Calculated properties

a-InGaZnO$_4$ (cooling rate 3 K/ps), Ga atom (bonded to 5 O; 3.29 Å from the defect) at an O vacancy holding one H (charge +1; as H on metal; the missing O was bonded to 1 Ga and 2 Zn; nearest metals Ga at 1.5 Å, Zn at 2.0 Å, Zn at 2.6 Å, Ga at 2.9 Å and Ga at 2.9 Å) / DFT-r2SCAN (remark: such values missed their lab check; a learned potential made the glass; includes a lasting rearrangement of the glass) / quadrupole coupling C_Q of ⁷¹Ga: -7.5 MHz / field-gradient asymmetry η: 0.57